## Ba2SrCa (P4mm, tetragonal)
PET-OMat-S (machine-learned potential) results
shear modulus (Hill average): 4.67 GPa
Young's modulus (Hill average): 12.08 GPa
elastic constant C11: 12.43 GPa
elastic constant C12: 11.20 GPa
elastic constant C13: 7.60 GPa
elastic constant C33: 11.25 GPa